Computed values

HfCdMgLi2O5 (C2, No. 5) (gap: HSE06, wavelength: 589, thickness: 500) was studied in an independent-particle absorption spectrum (r2SCAN, shifted to HSE06's gap), where its calculated absorption onset relative to the band gap equals 0.45 eV, its refractive index at 589 nm equals 1.93 and its Δn at 589 nm equals 0.024.

G-type lanthanum disilicate (gap: HSE06, wavelength: 265, thickness: 500) was studied in an independent-particle absorption spectrum (r2SCAN, shifted to HSE06's gap), where its calculated absorption onset relative to the band gap equals 0.12 eV, its refractive index at 265 nm equals 1.85 and its Δn at 265 nm equals 0.005. Experimentally, La2Si2O7 (phase not stated) has a refractive index of 1.752 (at 589 nm, least principal value).

Within an independent-particle absorption spectrum (r2SCAN, shifted to G0W0's gap), AuCs2I (Fm-3m, No. 225) (gap: G0W0, wavelength: 589, thickness: 500) is found to have a calculated absorption onset relative to the band gap of 0.16 eV, a refractive index at 589 nm of 1.94 and a Δn at 589 nm of 0.000.

Within an independent-particle absorption spectrum (r2SCAN+rVV10, shifted to HSE06's gap), Al2MgSe4 (P-3m1, No. 164) (gap: HSE06, wavelength: 589, thickness: 500) is found to have a calculated absorption onset relative to the band gap of 1.20 eV, a refractive index at 589 nm of 2.48 and a Δn at 589 nm of 0.079.